When diamond-cubic germanium is calculated with PBE, the unit-cell parameter a is 5.761 Å. Experimentally, it has a = 5.66 Å (298 K).
When orthorhombic GaSc4Y3N8 [Pmmm] is calculated with PBEsol, the unit-cell parameter a is 3.264 Å, the unit cell dimension b is 6.493 Å and the lattice constant c is 9.225 Å.
We ran r²SCAN on CdZn2O3 [P63mc] and found that its unit-cell parameter a is 3.324 Å and its lattice constant c is 16.52 Å.
We ran PBE on Cl at the O position (site 1 of 2) in tetragonal barium zirconate [I4/mcm] (8.33% Cl) and found that its unit-cell parameter a is 5.993 Å, its lattice constant c is 8.940 Å, its avg. dopant–NN distance (2 neighbors) is 2.475 Å and its change in average atomic volume is 5.587 %.